Computed values

Al2Fe3Si4 [Cmcm] by DFT-PBEsol -> formation energy -0.53 eV per atom